Computed values

Task: estimate the r²SCAN result for Nb2Si2O8(SO4) (Cc) (remark: signs depend on the cell's orientation).
Answer: nonlinear optical coefficient d13 0.68 pm/V, nonlinear optical coefficient d33 -0.23 pm/V, nonlinear optical coefficient d12 -0.09 pm/V, nonlinear optical coefficient d32 -0.09 pm/V, nonlinear optical coefficient d31 -0.07 pm/V and nonlinear optical coefficient d11 0.06 pm/V

Task: estimate the r²SCAN result for YMgCuP2 (P3m1) (remark: signs depend on the cell's orientation).
Answer: nonlinear optical coefficient d33 -29.1 pm/V, nonlinear optical coefficient d22 20.7 pm/V and nonlinear optical coefficient d31 -14.6 pm/V

Q: What does r²SCAN give for Be1 Mg1 Te2 (Pmn21, no. 31) (remark: signs depend on the cell's orientation)?
A: The nonlinear optical coefficient d32 is 10.7 pm/V, the nonlinear optical coefficient d31 is -7.93 pm/V and the nonlinear optical coefficient d33 is -0.18 pm/V.

Q: What does r²SCAN give for Nb2 O7 Ti1 (Cm, no. 8) (remark: signs depend on the cell's orientation)?
A: The nonlinear optical coefficient d11 is -7.30 pm/V, the nonlinear optical coefficient d13 is -0.59 pm/V, the nonlinear optical coefficient d32 is -0.50 pm/V, the nonlinear optical coefficient d12 is 0.33 pm/V, the nonlinear optical coefficient d33 is -0.20 pm/V and the nonlinear optical coefficient d31 is -0.10 pm/V.